{"compound": "InGa4PN3Sb", "space_group": "Cm", "method": "WC", "remark": "doubtful: it includes the strain energy of another functional's geometry", "energy of mixing from InGa4P4Sb and InGa4N4Sb in the Imm2 structure [meV/atom]": 87.28}